Simulation summary

## LiMgBr₃ (R3̄)
DFT-HSE06 results
wavenumber of the most intense Raman band calculated with HSE06: 130 cm-1
Raman scattering efficiency of the strongest peak above 50 cm⁻¹ (HSE06): 54.6 10⁻⁹ per cm and steradian
total Raman scattering efficiency above 50 cm⁻¹ (HSE06, LO modes excluded): 98.2 10⁻⁹ per cm and steradian
area of the most intense Raman band as a percentage of the total spectral area (HSE06): 56 %
highest Γ-point phonon frequency without LO–TO splitting (HSE06): 297 cm-1

## zirconium difluoride (P6₃/mmc)
HSE06+D3 results
wavenumber of the most intense Raman band calculated with HSE06: 456 cm-1
Raman scattering efficiency of the strongest peak above 50 cm⁻¹ (HSE06): 1962.4 10⁻⁹ per cm and steradian
total Raman scattering efficiency above 50 cm⁻¹ (HSE06, LO modes excluded): 2043.2 10⁻⁹ per cm and steradian
area of the most intense Raman band as a percentage of the total spectral area (HSE06): 96 %
highest Γ-point phonon frequency without LO–TO splitting (HSE06): 548 cm-1